formula & symmetry & system & theory & remark & result \\
\hline
amorphous phase of In-Ga-Zn-O with 2:3:1 cation stoichiometry & - & Zn atom (bonded to 4 O; to 5 O without the defect; 3.60 Å from the defect) at interstitial H (charge -1; as a hydroxyl; nearest metals Ga at 2.3 Å, Ga at 2.4 Å, In at 2.7 Å, In at 2.8 Å and In at 3.0 Å) & r²SCAN & not checked against measurements; a learned potential made the glass; metals trap two of the electrons, and in HSE06 such forms are almost never as stable as charge +1; includes a lasting rearrangement of the glass; without the cell's charged background, about 0.2 eV higher per unit of positive charge; with the core hole its sign may differ & initial-state Zn 1s binding-energy shift (relative to its element's mean in the defect-free film) -0.35 eV; initial-state Zn 1s binding-energy shift (relative to the same atom without the defect) -0.55 eV \\
hydroxylated monoclinic HfO2(001), with 7.6 bridging OH per nm² & - & N atom (bonded to 2 H and C, and to Hf of the surface; donating an H bond to O) of intact adsorbed aniline, coverage 0.95 per nm² & r2SCAN ΔSCF on r2SCAN+rVV10 geometries & its lab check passed, but had no case like this & core-level N 1s binding energy (from the vacuum level of the adsorbate-free surface, calibrated to one measured line) 404.96 eV \\
3C-SiC & F-43m & interstitial C, net spin 0 μB at charge +2 and 1 μB at charge +1 & HSE06 & such values missed their lab check & emission width at 0 K (electron capture at charge +2) 0.47 eV \\
Ru(CO)4 adsorbed on Al-terminated RuAl(100) precovered with 22.3 Ru per nm² & - & 1.07 nm² cell & rev-vdW-DF2 & the program warned about an electronic state; the layer rearranges into a lower form than its reference; it may split as it lands; the layer has a lower arrangement that the search missed; the layer is metastable & net Bader charge on the adsorbate -1.17 e; work function change on adsorption 0.76 eV; highest harmonic wavenumber of the adsorbate 2009 cm-1 \\